## CH3C(CH2)CH2 on Mo/N-terminated β-Mo2N(001)
optB88-vdW//rev-vdW-DF2 results
remark: the same calculation in rev-vdW-DF2 missed its lab check
formation energy ΔEf with respect to gaseous CH4 and H2: 1.89 eV

## CH2CNC* on Al-terminated RuAl(100)
r2SCAN+rVV10//rev-vdW-DF2 results
remark: the same calculation in rev-vdW-DF2 missed its lab check
formation energy taking CH4(g), NH3(g) and H2(g) as reference states: 6.09 eV

## Al(N(CH3)2)Cl adsorbed on Al/Rh-terminated RhAl(110)
rev-vdW-DF2 results
remark: this method missed its lab check
ΔE_form, energy zero set by solid Al and CH4, NH3, HCl and H2 gases: -1.77 eV

## H interstitial near the amorphous HfO2/amorphous InGa3Zn2O8 interface, host a-HfO2, depth from interface 2: 6.0 Å, bonded neighbors: 1 O at q = +1, 2 Hf at q = -1, Fermi level: VBM of a-InGa3Zn2O8, reservoir: H2 molecules
HISS results
remark: one site in one model; not converged with the cell's size; not checked against measurements
formation energy for a defect charge of +1: -3.95 eV